Calculated properties

compound & case & theory & remark & saddle-point energy (isolated molecule + pristine glass taken as zero) [eV] & energy barrier relative to the most stable pre-reaction complex at the bond [eV] \\
\hline
amorphous SiO2 of low density & reaction Si-O + HF → Si-F + H-O of one molecule with one Si-O bond, mean over 3 typical bonds & r²SCAN+rVV10 & barely checked against measurements; the glass is a bond-switching model; probably about 0.2 eV too low, to judge by coupled cluster on molecules; at some sites the attacked bond doesn't fully break & 0.88 & 1.20 \\